DFT results

Measurements on Na2PtF6 (P321) find a refractive index of 1.469 (single crystal, middle principal value). Na2PtF6 [Fm-3m] was studied in DFT (PBEsol), where its lowest optical phonon at the zone centre (negative if imaginary) equals -121.8 cm⁻¹, its mean electronic relative permittivity equals 2.334, its long-wavelength refractive index (mean over directions) equals 1.528 and its birefringence (extraordinary less ordinary index) equals 0.000.
Al2S2Se [Cc] (at the lattice parameters of Ga2S2Se) was studied in r2SCAN meta-GGA, where its lowest optical phonon at the zone centre (negative if imaginary) equals 76.54 cm⁻¹, its mean electronic relative permittivity equals 4.696 and its long-wavelength refractive index (mean over directions) equals 2.167.
ordered Al0.5Ga1.5Se3 [P1] was studied in r2SCAN meta-GGA, where its lowest optical phonon at the zone centre (negative if imaginary) equals 53.79 cm⁻¹.
Ga3Al2P2Sb3 [R3m] (+1% biaxial strain in the (0001) plane, other dimensions held) was studied in r2SCAN meta-GGA, where its lowest optical phonon at the zone centre (negative if imaginary) equals 38.39 cm⁻¹.
ordered Cd0.2Zn0.8S [R3m] (at the lattice parameters of CdZn4Se5) was studied in Stillinger-Weber (force field), where its lowest optical phonon at the zone centre (negative if imaginary) equals 55.33 cm⁻¹.
Within r2SCAN meta-GGA, Mn2B [I4/mcm] (pressurized to 8 GPa) is found to have a lowest optical phonon at the zone centre (negative if imaginary) of 240.2 cm⁻¹.
CaAg2Zn2 [I4/mmm] was studied in SevenNet-l3i5 (machine-learned potential), where its lowest optical phonon at the zone centre (negative if imaginary) equals 70.26 cm⁻¹.
Within SevenNet-0 (machine-learned potential), MgCdZn2Te4 [P-42m] is found to have a lowest optical phonon at the zone centre (negative if imaginary) of 40.98 cm⁻¹.
Tl2Ga3P3S3 [Pm] was studied in HSE06 hybrid DFT, where its lowest optical phonon at the zone centre (negative if imaginary) equals 30.68 cm⁻¹.
Within DFT-LDA, LaAlTe2 [Pm] (uniaxial [001] strain of -3.6%) is found to have a lowest optical phonon at the zone centre (negative if imaginary) of 77.94 cm⁻¹.
Within PET-OMAD-S (machine-learned potential), Li2BeSiSe4 [I-4] is found to have a lowest optical phonon at the zone centre (negative if imaginary) of 72.44 cm⁻¹.
K3NaN4Br2 [Cm] was studied in PET-MAD-S 1.6 (machine-learned potential), where its lowest optical phonon at the zone centre (negative if imaginary) equals 53.06 cm⁻¹.
PtNi5 [P4/mmm] was studied in MACE-MPA-0 (machine-learned potential), where its lowest optical phonon at the zone centre (negative if imaginary) equals 82.44 cm⁻¹.
L12 ZrAl3 [Pm-3m] was studied in DFT (PBEsol), where its lowest optical phonon at the zone centre (negative if imaginary) equals 214.5 cm⁻¹.
CaRhO6I [P312] (on the lattice of BaRhO6I) was studied in r2SCAN meta-GGA (remark: doubtful: two programs disagree under PBEsol), where its lowest optical phonon at the zone centre (negative if imaginary) equals -45.69 cm⁻¹.
CdCN2 [I-42d] (+0.75% (100) biaxial strain) was studied in PET-OMAD-S+D3(BJ) (machine-learned potential), where its lowest optical phonon at the zone centre (negative if imaginary) equals 22.74 cm⁻¹.
Within HSE06 hybrid DFT, CaPtSiGe2 [I4mm] (under biaxial strain of +2.4% in the (110) plane, other dimensions fixed) is found to have a lowest optical phonon at the zone centre (negative if imaginary) of 97.73 cm⁻¹.
Within HSE06 hybrid DFT, SrYCd4 [I-4m2] (at the lattice parameters of SrYGa4) is found to have a lowest optical phonon at the zone centre (negative if imaginary) of -45.45 cm⁻¹.
Within DFT (PBEsol), Ba4SbTe2Cl [I4/mmm] is found to have a lowest optical phonon at the zone centre (negative if imaginary) of 32.47 cm⁻¹.
ordered In0.2Ga0.8P [I-4m2] was studied in PET-OMat-S+D3(BJ) (machine-learned potential), where its lowest optical phonon at the zone centre (negative if imaginary) equals 57.84 cm⁻¹, its mean lattice thermal conductivity at 300 K equals 40.85 W/(m K), its lattice thermal conductivity across the c axis at 300 K equals 48.01 W/(m K) and its mean lattice thermal conductivity at 300 K with a single isotope of each element equals 42.90 W/(m K).
Within MACE-MPA-0 (machine-learned potential), V2Fe [Cmcm] is found to have a lowest optical phonon at the zone centre (negative if imaginary) of 130.9 cm⁻¹.
Within DFT (PBEsol), In4PAsSb2 [Pmm2] is found to have a lowest optical phonon at the zone centre (negative if imaginary) of 33.18 cm⁻¹, a mean lattice thermal conductivity at 300 K of 8.038 W/(m K) and a mean lattice thermal conductivity at 300 K with a single isotope of each element of 8.063 W/(m K).
Within DFT (PBEsol), HfNb2Pt [P42/mmc] is found to have a lowest optical phonon at the zone centre (negative if imaginary) of 84.77 cm⁻¹, a resistivity from phonons at 300 K (in the basal plane) of 57.66 μΩ cm, a resistivity from phonons at 300 K (along c) of 30.16 μΩ cm, an electron-phonon coupling constant λ of 0.392 and an electrons' mean free path at 300 K of 4.271 nm.
CoPt8 [I4/mmm] (pressurized to 10 GPa) was studied in PET-OMat-S (machine-learned potential), where its lowest optical phonon at the zone centre (negative if imaginary) equals 95.48 cm⁻¹.